{"formula": "wurtzite GaN", "sg": "P63mc, no. 186", "case": "In–Cd complex (In_Ga–Cd_Ga), charge +1, spin 1, about C1 symmetry, nucleus: Ga with 4 N at 1.93 to 1.96 Å, 1.96 Å from the atom with the most spin", "xc": "r2SCAN on HSE06 geometries", "remark": "the isotropic part lacks core polarization; in a test radical the isotropic part was over 25% off the all-electron value", "A_iso(⁶⁹Ga) [MHz]": -38.5, "b(⁶⁹Ga) (axial hf term, A∥ = a + 2b) [MHz]": 0.87}
{"formula": "solution-phase (water) cleavage of Ge-H in cluster Ge(SiH3)3-H representing SiGe, by H2O aided by NH3", "case": "3 more waters included explicitly, 1 mol dm⁻³ etchant, proceeds directly with no adduct", "xc": "PBE0-D3(BJ)/SMD//B3LYP-D4", "remark": "this method missed its lab check; the change with temperature is unreliable; ωB97M-V's barriers for Ge and SiGe are far above those from measured etch rates", "log10(k_Eyring/s⁻¹) per bond at 80 °C with 1 mol/L etchant": -8.4}
{"formula": "β-Si3N4(0001) (6.0 NH2/nm², 6.0 NH/nm²)", "case": "F atom (bonded to Cl; accepting an H bond from N; one of 3 alike) of intact adsorbed ClF3, 0.67 nm⁻² coverage", "xc": "r2SCAN ΔSCF on r2SCAN+rVV10 geometries", "remark": "not checked against measurements; at best metastable, as a reacted form is lower", "initial-state effect on the fluorine 1s binding-energy shift with respect to F bound to Cl in gas-phase ClF3, an average over 3 such atoms [eV]": -3.22}
{"formula": "N on Ge's site near the interface of pseudomorphic Si0.5Ge0.5 on Si(001)", "case": "3.1 Å from interface 1 on the Si0.5Ge0.5 side", "xc": "HISS", "remark": "one site in one model; shallow levels aren't counted", "equilibrium charge state with EF = E_VBM of Si0.5Ge0.5 [e]": 1, "favored charge state under n-type-limit conditions, EF = EC of Si0.5Ge0.5 [e]": -1}
{"formula": "CaMgSi2O6 with an amorphous structure", "case": "reaction Mg-O + HF → Mg-F + H-O of one molecule with one Mg-O bond, at one 1.91 Å bond picked for a low product, with the attacked Mg bonded to 5 O, and the leaving O to 1 Si, 1 Mg and 1 Ca at angles of 98° and 123° to the bond", "xc": "PBE0-D3(BJ) on r2SCAN+rVV10 geometries", "remark": "a learned potential made the glass", "calculated Γ-point band gap of the cell before the molecule is introduced [eV]": 6.69}
{"formula": "amorphous In-Ga-Zn oxide (In:Ga:Zn = 1:2:1)", "case": "Zn atom (bonded to 5 O at 1.94 to 2.23 Å), defect-free, quenched sample 5", "xc": "r2SCAN with semicore states", "remark": "such values missed their lab check; a learned potential made the glass", "zinc-67 quadrupolar coupling C_Q [MHz]": -13.8}
{"formula": "bare p(2×2) buckled-dimer (100) surface of germanium modified by adding 1.6 chlorine atoms per square nanometer", "case": "recoil ejection of Cl from the surface, PKA: outermost Cl with 1 Cl–Ge bond to the surface, direction: outward normal, cell: 1.28 nm², temperature: 0 K", "xc": "r2SCAN molecular dynamics", "remark": "not checked against measurements", "estimated outward kinetic energy of the ejected Cl atom after a recoil of 4.011 eV [eV]": 0.11, "estimated outward kinetic energy of the ejected Cl atom after a recoil of 5.355 eV [eV]": 1.57}
{"formula": "NbAs", "sg": "I41md, no. 109", "case": "isolated 1.73 nm thick (100) slab, thickness of 10 atomic planes", "xc": "RPBE on rescaled r2SCAN geometries", "remark": "this method missed its lab check on elements' work functions", "work function Φ [eV]": 4.38}
{"formula": "Ta2C", "sg": "P-3m1, no. 164", "case": "diffusion of interstitial Re", "xc": "RPBE on r2SCAN geometries", "remark": "not checked against measurements", "barrier to migration parallel to the (001) plane [eV]": 2.72, "upper bound on the migration barrier for three-dimensional diffusion [eV]": 3.50, "highest saddle-point energy along the Re diffusion path relative to bulk Re [eV]": 9.75}
{"formula": "tetragonal (P42/nmc) HfO2 with Y on 12.5% of the cation sites and compensating vacancies on 3.12% of the O sites, with the dopants filling adjacent cation planes in turn, normal to the polar phase's c axis", "case": "stress-free, Hf28Y4O62 cell", "xc": "HSE06 on r2SCAN+rVV10 geometries", "remark": "not checked against measurements; the tetragonal cell is distorted, and is tetragonal only on average", "calculated Eg (counting any defect levels) [eV]": 6.0}
{"formula": "monoclinic HfO2", "sg": "P21/c", "case": "C on O's site next to La on Hf's site, charge +3, on the O site with 3 Hf at 2.04 to 2.14 Å, atom: C with 2 O at 1.30 to 1.33 Å and 2 Hf at 2.38 to 2.65 Å, part of the defect", "xc": "PBEsol ΔSCF on r2SCAN geometries", "remark": "such values missed their lab check; less sure, as charge may have moved towards the hole", "C 1s XPS chemical shift vs. interstitial C (q = +4) [eV]": -3.06}
{"formula": "In-Ga-O in the amorphous phase (In:Ga at. ratio 1:2)", "case": "In atom (bonded to 5 O; 2.71 Å from the defect) at interstitial H (charge +1; as a hydroxyl; nearest metals Ga at 2.4 Å, In at 2.6 Å, In at 2.7 Å, In at 3.0 Å and Ga at 3.1 Å)", "xc": "LAK on r2SCAN geometries", "remark": "such values missed their lab check, which had only other elements; a learned potential made the glass", "¹¹⁵In NMR quadrupolar coupling parameter C_Q [MHz]": 196}
{"formula": "Al(hfac)(CH3)2 adsorbed on Al/Cu-terminated θ-CuAl2(101)", "case": "hfac: hexafluoroacetylacetonate", "xc": "rev-vdW-DF2", "remark": "some starts fell apart, so it may be short-lived", "d_max(C-F) within the adsorbate [angstrom]": 1.37}
{"formula": "RuAl", "sg": "Pm-3m", "case": "K migration by the vacancy mechanism, on Ru's site, paired with a vacancy of Ru, rich limits set by the pure elements or spontaneous vacancies, ignoring other compounds", "xc": "PBEsol on r2SCAN geometries", "remark": "the same calculation in r2SCAN missed its lab check; may not be converged with the cell's size; an upper bound; diffusion in real samples may be far faster", "Ru-rich activation energy for diffusion via equilibrium vacancies [eV]": 3.68, "Al-rich activation energy for diffusion via equilibrium vacancies [eV]": 2.42}
{"formula": "parallel bilayer of MoSi2N4 in AbBcBbA AbBcBbA stacking", "case": "under -2% biaxial strain, stacking listed bottom to top, anions in uppercase", "xc": "LDA", "remark": "not checked against measurements", "stacking energy relative to AbBcBbA BcCaCcB [meV per unit cell]": 35.08, "interlayer gap Δz between the interfacial atomic planes [angstrom]": 3.572}
{"formula": "rutile (TiO2)", "case": "Ti-site In", "xc": "r2SCAN with HSE06 band edges", "remark": "this method missed its lab check", "maximum stable charge state, q_max [e]": 1}
{"formula": "theta-Al2O3", "case": "Si–Si complex (Si_Al–Si_Al), charge -1, spin 1/2, on the Al site with 4 O at a mean 1.77 Å and the Al site with 6 O at a mean 1.93 Å, about Cs symmetry, nucleus: Si with 3 O at 1.62 to 1.66 Å and 1 Si at 2.23 Å, part of the defect, 2.23 Å from the atom with the most spin", "xc": "PBEsol on HSE06 geometries", "remark": "this charge is never the stable one; the isotropic part lacks core polarization", "A_iso(²⁹Si) [MHz]": -185, "axial component b of the ²⁹Si hyperfine tensor (A∥ = a + 2b) [MHz]": -8.12}
{"formula": "amorphous In-Ga-Zn-O (In:Ga:Zn = 2:1:1)", "case": "O atom (bonded to 1 In and 2 Ga at 1.83 to 2.16 Å), melt-quench model no. 8, without defects", "xc": "r2SCAN with semicore states", "remark": "such values missed their lab check; a learned potential made the glass", "electric quadrupole coupling constant C_Q of the O-17 nucleus [MHz]": 4.48}
{"formula": "alpha-quartz SiO2", "sg": "P3221", "case": "C on O's site next to a vacancy of O, net spin 1 μB at charge +1 and 2 μB at charge 0", "xc": "r²SCAN", "remark": "the spin is unsure", "mass-weighted displacement ΔQ between charge states +1 and 0 [amu^½ Å]": 3.68, "peak atomic displacement for the +1/0 charge-state pair [angstrom]": 0.60}
{"formula": "Br-doped CdTe (F-43m, 2.3×10²⁰ cm⁻³, 1.56% of Te sites substituted)", "case": "ordered doping with neutral centers, lattice parameters constrained to undoped r2SCAN+rVV10 values, excluding spin-orbit coupling", "xc": "TASK on r2SCAN geometries", "remark": "not checked against measurements", "penetration of the Fermi level into the conduction band of the impurity-free host with as many electrons in a uniform positive background [eV]": 0.665}
{"formula": "V_O in a-In-Zn-O (In:Zn = 1:2)", "case": "N = 156 atoms, sample 6", "xc": "HISS + transition-state theory with r2SCAN prefactors", "remark": "a learned potential made the glass; not checked against measurements", "log₁₀(D₀ / cm² s⁻¹) for charge state +2, 100–400 °C": 0.3}
{"formula": "antipolar orthorhombic (Pbca) HfO2 with Y on 3.12% of the cation sites and V on 3.12% of the cation sites", "case": "stress-free, one quasi-random Hf30YVO64 cell", "xc": "r2SCAN+rVV10", "effective coordination of Y atoms": 6.8, "average bond length lav of Y [angstrom]": 2.259, "effective coordination of Hf atoms": 6.8, "average bond length lav of Hf [angstrom]": 2.132, "effective coordination of V atoms": 5.2, "average bond length lav of V [angstrom]": 1.915}
{"formula": "zinc-blende ZnS", "sg": "F-43m, no. 216", "case": "S-site Cl, charge +1, atom: S with 4 Zn at 2.29 to 2.36 Å, 3.8 Å from the defect", "xc": "HSE06 ΔSCF on r2SCAN geometries", "remark": "such values missed their lab check, which had only other elements", "S 2p binding energy shift with respect to the pristine bulk [eV]": 0.46}
{"formula": "O_i in the interfacial region of HfO2 on Si(001)", "case": "0.6 Å into the Si from interface 1, the upper (001) face of Si against HfO2, bonded to 2 Si at charge 0, bonded to 1 Hf + 1 Si at charge -2, Fermi level at the VBM of Si, against O2 molecules", "xc": "r²SCAN", "remark": "one site in one model; not converged with the cell's size; not checked against measurements", "formation energy of the defect with charge q = 0 [eV]": -4.43}
{"formula": "antipolar orthorhombic (Pbca) Hf0.5Zr0.5O2 with Ca on 6.25% of the cation sites and compensating vacancies on 3.12% of the O sites", "case": "clamped to the polar phase's (111) plane at 0% biaxial strain, in its own lowest orientation, one quasi-random Hf15Zr15Ca2O62 cell", "xc": "GGA-PBEsol", "remark": "not checked against measurements", "shortest lattice parameter of the pseudocubic cell [angstrom]": 5.016, "bpc (apc ≤ bpc ≤ cpc) [angstrom]": 5.100, "max(apc, bpc, cpc) [angstrom]": 5.252}
{"formula": "Ga-Zn-O in the amorphous phase (Ga:Zn at. ratio 2:1)", "case": "O atom (bonded to 3 Ga at 1.82 to 2.03 Å), melt-quench model no. 3, without defects", "xc": "LAK on r2SCAN geometries", "remark": "such values missed their lab check; a learned potential made the glass; the sign means little, as η is near 1", "electric quadrupole coupling constant C_Q of the O-17 nucleus [MHz]": 3.47}
{"formula": "hydroxylated bixbyite Y2O3(111), OH_br density = 3.1 nm⁻² (br = bridging)", "case": "reaction O-H* + O-Y(C5H5)2* → (O)2Y(C5H5)* + CpH (later ligand exchange; following O-H* + YCp3 → O-Y(C5H5)2* + CpH; the grafted Y is bonded to one O and one OH of the surface), 1.94 nm² slab cell", "xc": "transition-state theory on r2SCAN+rVV10", "remark": "this method missed its lab check on barriers", "log10 of k in 1/s for the activated step at a temperature of 100 °C": -10.3, "log10 of k in 1/s for the activated step at a temperature of 200 °C": -5.5, "log10 of k in 1/s for the activated step at a temperature of 300 °C": -2.3, "log10 of k in 1/s for the activated step at a temperature of 400 °C": 0.0}
{"formula": "Ga-Zn-O in the amorphous phase (Ga:Zn at. ratio 1:5)", "case": "Zn atom (bonded to 4 O and 1 H; to 4 O without the defect; 1.80 Å from the defect) at interstitial H (charge -1; as H on metal; nearest metals Zn at 1.6 Å, Zn at 1.8 Å, Zn at 3.0 Å, Zn at 3.0 Å and Zn at 3.2 Å)", "xc": "HSE06 on r2SCAN geometries", "remark": "such values missed their lab check; a learned potential made the glass; usually not the lowest form at this charge", "zinc-67 quadrupolar coupling C_Q [MHz]": 13.2}
{"formula": "fourth transition state in the aqueous cleavage of the Ge-N bond of GeF3-NH2 (a cluster model of the oxidised surface of a nitride of Ge) by acid hydrolysis with H3O⁺", "case": "3 further explicit waters, etchant at 1 mol/L, associative path; at this point: Ge-N breaks and 2 H transfers", "xc": "ωB97M-V/SMD//B3LYP-D4", "Wiberg bond order between the central Ge and the leaving N": 0.09, "IAO net charge q(Ge) of the central atom [e]": 1.88, "net atomic charge of the leaving N from IAO population analysis [e]": -0.84}
{"formula": "MgO", "sg": "Fm-3m", "case": "B on Mg's site next to N on O's site, charge -1, spin 1/2, about Cs symmetry, nucleus: O with 1 B at 1.50 Å and 5 Mg at 2.10 to 2.35 Å, 1.5 Å from the atom with the most spin", "xc": "PBEsol on HSE06 geometries", "remark": "this charge is never the stable one", "a_iso(¹⁷O) [MHz]": -106, "anisotropic part b of the ¹⁷O hyperfine interaction (A∥ = a_iso + 2b) [MHz]": -6.16, "CQ(¹⁷O) [MHz]": -3.85, "atomic spin population (Voronoi partitioning) [electrons]": 0.051}
{"formula": "gaseous Cr(CO)4(PF3)", "case": "name: tetracarbonyl(trifluorophosphine)chromium", "xc": "binary-encounter-Bethe (BEB) theory on G0W0 levels//ωB97X-D3(BJ)", "remark": "not checked against measurements", "total cross section for ionization by electron impact at 70 eV [Å²]": 21.2, "total cross section for ionization by electron impact at 100 eV [Å²]": 22.0, "total cross section for ionization by electron impact at 200 eV [Å²]": 19.3, "total cross section for ionization by electron impact at 500 eV [Å²]": 12.4, "total cross section for ionization by electron impact at 1000 eV [Å²]": 7.77}
{"formula": "amorphous In2O3", "case": "O atom (bonded to 4 In at 2.17 to 2.19 Å), defect-free, quenched sample 7", "xc": "LAK on r2SCAN geometries", "remark": "such values missed their lab check; a learned potential made the glass; the sign means little, as η is near 1", "electric quadrupole coupling constant C_Q of the O-17 nucleus [MHz]": -1.01}